Q: What does PBE give for a (0001) film of RhPd2 (approximately 14 Å thick, {111} in cubic notation, with nickel replacing the outermost palladium)?
A: The net magnetic moment is 0.65 μB per atom.

Q: What does SevenNet-l3i5 (machine-learned potential) give for an orthorhombic perovskite NaMgF3(100) slab (5.5 Å slab)?
A: The surface energy is 0.55 J/m².

Q: What does SevenNet-0 (machine-learned potential) give for neutral interstitial Rh (Rh_i) in Rh2Bi (space group #225) (24-atom host supercell, Rh-rich regime)?
A: The formation energy is -0.78 eV.

Task: estimate the PBEsol result for a (010) film of Sc2Pt3Si2 (approximately 9 Å thick, with Lu on the outermost Sc sites).
Answer: density of states within about 0.2 eV of the Fermi level 0.469 states/eV per atom